{"compound": "gaseous MoCl3Br2", "system": "name: dibromotrichloromolybdenum", "method": "ωB97X-D3(BJ)", "smallest Cl-Mo-Cl angle [degrees]": 97, "largest Cl-Mo-Cl angle [degrees]": 165}